ScPtPdIn in F-43m, #216 / HSE12 (remark: without LO-TO splitting) / highest zone-center phonon: 220 cm-1
CdPbN2 in I-42d / WC (remark: without LO-TO splitting) / highest zone-center phonon: 514 cm-1
Ca₃Mn₂O₅ in Immm, #71 / rigid-ion Morse (force field) (remark: doubtful: it relaxed to a cell whose proportions differ from the given one's by over 8%; without LO-TO splitting) / highest zone-center phonon: 653 cm-1
Rh2Pt in Immm / r²SCAN (remark: without LO-TO splitting) / highest zone-center phonon: 188 cm-1